Computed values

Ti4Mo2CoNi (space group I4/mmm)
functional: rev-vdW-DF2
E_form: -0.28 eV atom⁻¹

Ba2Ti2O5 (space group P4/mmm), neutral helium in an interstitial position, supercell size: 36 atoms
functional: optB88-vdW
mean density of states in a window of roughly ±0.4 eV centred on EF: 0.386 states/eV per atom